DFT results

At the DFT (PBEsol) level, a substitutional S impurity at the Se site (next to 1 Cd, 2 Hg and 1 Zn) in monoclinic Cd2HgZn3Se6 [Cm] (1 out of 18) shows a calculated largest gap near E_F of 0.491 eV and a calculated gap between the highest occupied and lowest unoccupied levels of 0.491 eV.